With PBEsol at r2SCAN's lattice, we obtain for Mg on C's site next to N on C's site in C in Fd-3m (charge -1, C3v symmetry) a mean distance from N to 3 C neighbours (for the defect's N) of 1.480 Å.